DFT results

With r2SCAN+SOC, we obtain for Bi<sub>2</sub>SnIn<sub>2</sub> [C2/m, #12] an average volume per atom of 30 Å^3/atom.